Simulation summary

With Slack's formula on r2SCAN+U's elastic constants, we obtain for Ba4CaLaFe6O16 (P4/mmm) a κ_lat at 300 K from Slack's equation of 5.6 W/m·K.